DFT results

With r2SCAN+U, we obtain for LiFe2F6 in Cmmm a net magnetic moment of 0.44 μB per atom.